Computed values

the second intermediate in the aqueous cleavage of the Si-Sn bond of Si(OH)3-SnH3 (a cluster model of SiGeSn) by OH⁻, 3 further explicit waters, etchant at 1 mol/L, associative path; at this point: with the bond broken and a new group on the center | B3LYP-D4/C-PCM | Si-Sn bond distance (bond to the leaving group) 4.572 angstrom
first transition state in SiGeSn hydrolysis in liquid water, modeled as Si-Sn bond breaking in the SiF3-SnH3 cluster, 3 further explicit waters, in pure water, associative path; at this point: Si-O forms | B3LYP-D4/C-PCM | Si-Sn bond distance (bond to the leaving group) 2.575 angstrom | magnitude of the imaginary wavenumber 96 cm⁻¹ | forming Si–O bond distance 2.220 angstrom | entering group–reaction centre–leaving group angle 84 deg